Computed values

We ran PBE+D3(BJ) on the neutral point defect S_Se in TaWS3Se [P3m1] (24-atom simulation cell) and found that its average DOS within approximately ±0.4 eV of the Fermi level is 0.348 states/eV per atom.
We ran r²SCAN on the hafnium molybdenum carbide HfMoC2 [P-3m1] and found that its average DOS within approximately ±0.4 eV of the Fermi level is 0.332 states/eV per atom.